First-principles data

## hexagonal TiGe2 (space group P6_222)
PBEsol+SOC results
calculated band gap: 0.00 eV
observed: TiGe2 (Fddd): band gap = 0 eV (metallic, no gap)